Simulation summary

| Compound | Space group | System | Method | Remark | Result |
|---|---|---|---|---|---|
| lithium thiogallate | I-42d | (1 1 0) surface, film thickness 4.0 Å | GGA-PBE | - | surface energy σ 0.30 J m⁻² |
| hexagonal-diamond germanium | P6_3/mmc | substitutional tin (Sn(Ge)), 1 in every 36 substituted | r²SCAN | - | computed energy gap between occupied and unoccupied states 0.015 eV |
| δ′-Ti2N | I41/amd | P substituting for N, 1 in 10 | GGA-PBE | - | cell length a 4.212 Å; lattice parameter c 8.947 Å; average of the 6 shortest interatomic distances from the doping site 2.273 Å; relative change in mean atomic volume 3.995 % |
| Pt2ZrY | Amm2 | (0 1 0) surface, film thickness 3.5 Å | PW91 | - | electron work function 2.22 eV |
| SnGeSSe | R3m | (11-20) surface, 6.0 Å film | HSE06@PBE | - | computed band gap Eg 0.79 eV |
| CrAuS2 | R-3m | neutral vacant chromium site (Va(Cr)), 32-atom supercell | GGA-PBEsol | doubtful: the moment doesn't fit the electron count, so bands are partly filled on this k-mesh | computed energy gap between occupied and unoccupied states 0.000 eV |
| Li3Na3Cl4Br2 | C2/m | - | DFT-LDA | doubtful: it includes the strain energy of another functional's geometry | mixing enthalpy with respect to Immm Li3Cl2Br and Immm Na3Cl2Br 17.95 meV atom⁻¹ |
| rock salt calcium telluride | - | (1 1 0) surface, film thickness 20.0 Å | GGA-PBEsol | - | VBM depth below vacuum 4.32 eV |
| ScNi6C2TeS | Pm | - | PET-OMat-S (machine-learned potential) | - | atomic volume 14.0 A^3/atom |
| CaSrPCl | P4/mmm | (1 1 0) surface, film thickness 15.2 Å | GGA-PBEsol | - | VBM depth below vacuum 3.32 eV |
| TlNaO2 | R-3m | neutral vacant sodium site (Va(Na)), 28-atom supercell | GGA-PBE | - | net spin magnetisation per cell 0.999 μ_B; largest atomic spin magnetic moment 0.078 μ_B |
| Co2CeSi2 | I4/mmm | (1 0 0) surface, film thickness 7.8 Å | r²SCAN+rVV10 | doubtful | density of electronic states g(E) within roughly 0.2 eV on either side of the Fermi level 0.970 states/eV per atom |